HSE06 hybrid DFT predicts that Ir3Fe3Cu2 in Cmmm (ε_biax = -1.2% in the (001) plane) (remark: doubtful) has a V/N of 13.0 A^3/atom.

r2SCAN+D3(BJ) predicts that C22H32Se4 in P-1 (keeping the C22H32S4 lattice) (remark: doubtful) has an effective mass of electrons of 3.87 m_0.

HSE06 hybrid DFT gives K4LiCuAsSb in Cm a calculated energy band gap of 1.57 eV.

HSE06 hybrid DFT predicts that Sr2PtNiO6 in R-3 (remark: doubtful) has a calculated energy band gap of 0.70 eV.

HSE06 hybrid DFT gives Cd6ZnS3Te4 in R3m a calculated Eg^dir of 0.915 eV.

DFT (PBEsol) predicts that MgScIr4 in F-43m has a V/N of 16.3 A^3/atom.

rev-vdW-DF2 gives Zn2Ga2S2Se3 in P-3m1 a softest optical mode frequency at q = 0 (negative if unstable) of -62.63 cm^-1.

revTPSS gives D022 NbAl3 a V/N of 15.7 A^3/atom.

PET-MAD-S 1.6 (machine-learned potential) predicts that Mg3Zn3S4Se2 in P3m1 (-1% [1-100] uniaxial strain) has an energy relative to the unstrained structure of 0.495 meV per atom and a uniaxial tensile stress (negative in compression) of -0.700 GPa.

r2SCAN+SOC gives hexagonal SrNiO3 in P6_3/mmc an effective mass of electrons of 1.37 m_0.

HSE06 hybrid DFT predicts that K3MnCl5 in I4/mcm has a net spin moment of 0.56 μB per atom.

rev-vdW-DF2 predicts that Ta5S8 in C2/m (+2.4% biaxial strain in the (100) plane, other dimensions held) has a density of states within about 0.4 eV of the Fermi energy of 0.406 states/eV per atom, an energy relative to the unstrained structure of 15.99 meV per atom and an average in-plane normal stress (+ tensile, − compressive) of 5.781 GPa.

DFT (PBEsol) gives V2PdPtGe2 in Pmc2_1 (remark: not the ground state) an E_form of -0.39 eV/atom.

DD-RSH-CAM predicts that C9H9NO2 in P-1 (ε_biax = +2.4% in the (001) plane) has a calculated Eg^dir of 5.820 eV.

DD-r2SCANH predicts that IBr3 in P-1 (under an applied pressure of 4 GPa) has a calculated energy band gap of 1.76 eV.

ωB97X gives K2MoOCl5 in I4mm a net spin moment of 0.11 μB per atom.

rev-vdW-DF2 gives gray As (under an applied pressure of 0.5 GPa) a density of states within about 0.2 eV of the Fermi energy of 0.070 states/eV per atom.

r2SCAN meta-GGA predicts that pyrochlore Y2Mo2O7 (ε_biax = +1% in the (001) plane) has a density of states within about 0.4 eV of the Fermi energy of 0.223 states/eV per atom, a spin polarization near EF of 99.97 %, a max. atomic spin moment ms of 1.767 μB, an energy relative to the unstrained structure of 2.494 meV per atom and an average in-plane normal stress (+ tensile, − compressive) of 3.475 GPa.

DFT (PBEsol) gives Mn7Al2 in P-3m1 (remark: doubtful) a calculated density of 7.261 g/cm3, an average nearest-neighbour interatomic distance of 2.358 Å, a unit-cell parameter a of 3.975 Å, a length of lattice vector c of 7.330 Å and an average Mn-site bond length (first coordination sphere) of 2.495 Å.

DFT (PBEsol) predicts that Be2Zn5S7 in R3m (+3% (0001) biaxial strain, out-of-plane dimension fixed) has an effective mass of electrons of 0.22 m_0.

PET-OMat-S (machine-learned potential) predicts that MnIn2SnO6 in R3 (ε_biax = +3% in the (10-10) plane) has an energy relative to the unstrained structure of 14.49 meV per atom and an average in-plane normal stress (+ tensile, − compressive) of 5.890 GPa.

DFT (PBEsol) predicts that Ti5Ni3 in P4/mmm (ε_biax = -2.4% in the (001) plane) has a V/N of 13.7 A^3/atom.

WC gives Ni2In-type Mn2Sn in P6_3/mmc (NSP calculation) a density of states within about 0.4 eV of the Fermi energy of 2.211 states/eV per atom.

DFT (PBEsol) gives HfTiO4 in P-42_1m (ε_biax = -0.5% in the (001) plane) (remark: without LO-TO splitting) a highest Γ-point phonon frequency of 810 cm^-1.

BEEF-vdW gives Ru2Co5Ni in I4/mmm (remark: doubtful) a V/N of 11.9 A^3/atom.

MGGAC predicts that ScSb2O4Cl in P4/mmm has an effective mass of electrons of 0.29 m_0.

N12 gives Cu2SnBi in P3m1 a density of states within about 0.4 eV of the Fermi energy of 0.369 states/eV per atom.

DFT-LDA gives C14H12N2Se4 in P-1 (under an applied pressure of 2 GPa) a calculated Eg^dir of 0.464 eV.

SCAN0 predicts that Ba2AgSbO6 in I4/m (-1.2% uniaxial strain along [001]) has a calculated energy band gap of 2.91 eV.

HSE06 hybrid DFT predicts that SmMnGe in P4/nmm has a calculated energy band gap of 0.00 eV.

rVV10 predicts that SbSe2 in C2/m (-1% biaxial strain in the (001) plane) has a calculated Eg^dir of 0.633 eV.

HSE06 hybrid DFT gives Pb3Cl2Br4 in P-3m1 a calculated Eg^dir of 3.590 eV and a median energy of optical excitations of 6.513 eV.